Calculated properties

According to r²SCAN+rVV10, alpha-molybdic anhydride [Pnma] has a net magnetic moment of 0.00 μB per atom. According to r2SCAN, AlNaSiO4 [I-4] has a net magnetic moment of 0.00 μB per atom. According to r2SCAN, Pb2Mg4CaGe [Amm2] has a net magnetic moment of 0.00 μB per atom. At the PBEsol level, Ga3SrGe [I4mm] shows a net magnetic moment of 0.00 μB per atom. According to r²SCAN+rVV10, Li2GeSiO5 [Cm] has a net magnetic moment of 0.00 μB per atom. At the r2SCAN level, ZrOSe [P213] shows a net magnetic moment of 0.00 μB per atom. According to r2SCAN, Yb2P [R-3m] (remark: the magnetic order is undecided) has a net magnetic moment of 0.33 μB per atom. At the r2SCAN level, KBH4 [P42/nmc] shows a net magnetic moment of 0.00 μB per atom. At the r²SCAN+rVV10 level, SnMgLi2Te4 [I-4] shows a net magnetic moment of 0.00 μB per atom. According to r²SCAN+rVV10, Cd3MgSe4 [P-43m] has a net magnetic moment of 0.00 μB per atom. According to r2SCAN, Cu2SmKAs2 [P-3m1] (remark: 4f moments left out) has a net magnetic moment of 0.00 μB per atom. According to r2SCAN, AgCu4Sr [Cmmm] has a net magnetic moment of 0.00 μB per atom. According to HSE06+D3, TlHS [P21] has a net magnetic moment of 0.00 μB per atom. According to r²SCAN+rVV10, 3R-gallium monoselenide has a net magnetic moment of 0.00 μB per atom. According to r2SCAN, GaSrSi [P63/mmc] has a net magnetic moment of 0.00 μB per atom. At the r2SCAN level, Ta3Ge2 [P4/mbm] shows a net magnetic moment of 0.00 μB per atom.